Calculated properties

According to r²SCAN, FeRh5Al6 in Immm has an average Bader volume per Fe atom of 16.8 Å3, an average Bader volume per Rh atom of 21.6 Å3 and an average Bader volume per Al atom of 5.0 Å3.

At the r2SCAN+U level, Ag3Mn4ZrO12 in Im-3 shows a real part of the dielectric function at 633 nm of 7.8 and an imaginary part of the dielectric constant at a wavelength of 633 nm of 5.9.